## Ga3NSb2 in Immm
rev-vdW-DF2 results
formation energy: 0.07 eV per atom

## Sr₂HfZrO₆ in Fm3̄m, No. 225, 15 GPa
PBEsol results
volume: 13.0 Å³ per atom

## SrCaSn₂O₆ in P4/mmm, No. 123
mBJ results
calculated band gap: 3.04 eV

## Ge₂Y₂Te₅ in P3̄m1, No. 164, uniaxially strained by -1.5% along [11̄00]
rev-vdW-DF2 results
hole mass (harmonic mean over directions): 0.343 m_e
energy relative to the unstrained cell: 1.314 meV/atom
uniaxial stress, positive in tension: -0.900 GPa

## Fe₂PBr in P4mm, No. 99, AFM, alternating (110) planes
PBE+D3(BJ) results
volume: 17.5 Å³ per atom

## SiSn in Fm3̄m, No. 225, +1.5% biaxial strain parallel to (001)
PBE results
lowest optical phonon at the zone centre (negative if imaginary): 156.4 cm⁻¹

## CuSn3O4 in P4mm, +3% biaxial strain in the (001) plane
rev-vdW-DF2 results
density of states within about 0.2 eV of the Fermi level: 0.252 states/eV per atom
energy relative to the unstrained cell: 16.12 meV/atom
mean in-plane stress, positive in tension: 5.091 GPa

## cubic BaZrO3 in Pm-3m
PBE results
lowest optical phonon at the zone centre (negative if imaginary): 98.98 cm⁻¹

## MgZnO₂ in P3m1, No. 156
PBE results
shear modulus (Hill average): 44.97 GPa
Young's modulus (Hill average): 120.2 GPa
elastic constant C11: 190.7 GPa
elastic constant C12: 100.4 GPa
elastic constant C13: 87.81 GPa

## Ag₂Ga in P6̄2m, No. 189, 6 GPa
PBEsol results
remark: doubtful
density of states at the Fermi level: 0.317 states/eV per atom

## HfZrO₄ in Pmmn, No. 59, +1.5% biaxial strain parallel to (001)
r²SCAN results
energy relative to the unstrained cell: 8.782 meV/atom
mean in-plane stress, positive in tension: 8.650 GPa

## Co₅Pd₃SiGe₃ in P3m1, No. 156, at the lattice parameters of Co₅Ni₃SiGe₃
PBEsol results
mean distance to the nearest neighbour: 2.312 Å
mean distance from the Pd site to its first shell of neighbours: 2.583 Å